Calculated properties

GGA-PBEsol gives a platinum atom occupying a copper lattice site in orthorhombic Ca2CuO3 in Immm (with 20% platinum) (remark: doubtful: the average over energy may be far from the value at the Fermi level itself, and can even change the other way) an electronic density of states near the Fermi level (within about 0.4 eV) of 0.119 states/eV per atom.
HISS gives a neutral missing phosphorus atom (9-fold site) in hexagonal ScNi6P4 in P-6m2 (supercell of 33 atoms) an electronic density of states near the Fermi level (within about 0.4 eV) of 0.282 states/eV per atom.
r²SCAN predicts that cubic ScNi4Au in F-43m has an electronic density of states near the Fermi level (within about 0.4 eV) of 0.988 states/eV per atom.
HSE predicts that a neutral O vacancy (next to 2 Ir and 1 Ti) in TiIrO4 in Pmn21 (48-atom cell) (remark: doubtful: the average over energy may be far from the value at the Fermi level itself, and can even change the other way) has an electronic density of states near the Fermi level (within about 0.4 eV) of 0.219 states/eV per atom.
AM05 gives orthorhombic Hf2NbZr3GeSi2 in Amm2 an electronic density of states near the Fermi level (within about 0.4 eV) of 0.498 states/eV per atom.
r2SCAN+rVV10 gives a chromium atom occupying a molybdenum lattice site (site 2 of 2) in hexagonal Mo3VSe8 in P-6m2 (1-in-9 replacement) (remark: doubtful) an electronic density of states near the Fermi level (within about 0.4 eV) of 0.125 states/eV per atom, a near-E_F spin polarization of -26.65 %, a net magnetic moment of the simulation cell (spin only) of 2.991 μB and a largest on-site spin moment of 1.754 μB.
LDA (VWN) gives a zinc atom occupying a niobium lattice site in L12 NbIr3 (1-in-8 replacement) an electronic density of states near the Fermi level (within about 0.4 eV) of 0.555 states/eV per atom.
HSE12s gives a neutral oxygen interstitial defect in orthorhombic NbSn5 in Pmma (supercell of 24 atoms) an electronic density of states near the Fermi level (within about 0.4 eV) of 0.369 states/eV per atom.
LDA (VWN) predicts that tetragonal NiPdCu4Zn6 in I4/mmm has an electronic density of states near the Fermi level (within about 0.4 eV) of 0.333 states/eV per atom.
r2SCAN+SOC predicts that rhombohedral Ta4Nb2VC7 in R3m has an electronic density of states near the Fermi level (within about 0.4 eV) of 0.362 states/eV per atom.
r2SCAN+D3(BJ) predicts that a neutral missing zinc atom in monoclinic CaAg8Zn4 in C2/m (supercell of 26 atoms) has an electronic density of states near the Fermi level (within about 0.4 eV) of 0.308 states/eV per atom.
GGA-PBEsol gives monoclinic Ba2Ru3O10 in C2/m an electronic density of states near the Fermi level (within about 0.4 eV) of 0.580 states/eV per atom.
r2SCAN+SOC gives Y4PSe2S in P2/m an electronic density of states near the Fermi level (within about 0.4 eV) of 0.363 states/eV per atom.
r2SCAN+SOC predicts that an indium atom occupying a silver lattice site in tetragonal SrScAg2 in P4/mmm (1-in-16 replacement) has an electronic density of states near the Fermi level (within about 0.4 eV) of 0.741 states/eV per atom.
r2SCAN+rVV10 gives a copper atom occupying a cobalt lattice site in cubic NbRuCo4 in F-43m (1-in-16 replacement) an electronic density of states near the Fermi level (within about 0.4 eV) of 0.941 states/eV per atom, a near-E_F spin polarization of -48.51 %, a net magnetic moment of the simulation cell (spin only) of 28.52 μB and a largest on-site spin moment of 1.886 μB.
HSE gives an yttrium atom occupying a barium lattice site in orthorhombic Ba2Pt4Ga3Sb in C222 (1-in-6 replacement) an electronic density of states near the Fermi level (within about 0.4 eV) of 0.316 states/eV per atom.